When ZrAl₂Ga [I4/mmm, no. 139] is calculated with LDA, the formation energy from the elements is -0.53 eV/atom. When AlWN3 [P21/m] is calculated with PBEsol, the average volume per atom is 12.8 Å^3/atom. When Cs₂AuH₅ [I4mm, no. 107] is calculated with PBEsol, the elastic stiffness constant C13 is 9.00 GPa, the elastic stiffness constant C33 is 18.44 GPa, the elastic stiffness constant C44 is 5.28 GPa, the Poisson's ratio ν_H in the Hill approximation is 0.312, the longitudinal sound velocity v_l (polycrystalline) is 2.063 km s⁻¹ and the S-wave velocity of the polycrystalline material is 1.079 km s⁻¹. We ran r²SCAN+SOC on Pb₅C₂Ge₂Sn [R3m, no. 160] and found that its average volume per atom is 25.6 Å^3/atom. We ran r²SCAN on Fe₆SiGe₂ [P6̄2m, no. 189] and found that its S-wave velocity of the polycrystalline material is 2.938 km s⁻¹ and its Θ_D (elastic) is 426.7 K. We ran r²SCAN on CrC₄ [P4/mnc, no. 128] and found that its formation energy from the elements is 0.79 eV/atom. As measured, unstrained ScCuO2 (phase not stated) has an optical gap of 3.3 eV. When 2H-ScCuO2 [P63/mmc] (-3% uniaxial strain along [1-100]) is calculated with PBEsol, the calculated VBM–CBM gap is 2.17 eV. We ran r²SCAN on CdRhPdZn [F4̄3m, no. 216] and found that its crystallographic density D_x is 10.64 g/cc, its mean NN distance is 2.697 Å, its lattice parameter a is 6.229 Å and its average of the 8 shortest interatomic distances from the Cd site is 2.697 Å.